Zr4Au2C3 (P-3m1) was studied in DFT-r2SCAN, where its magnetic moment equals 0.00 μB/atom.

Be2HgSe3 (Cc, no. 9) was studied in r2SCAN+rVV10, where its magnetic moment equals 0.00 μB/atom.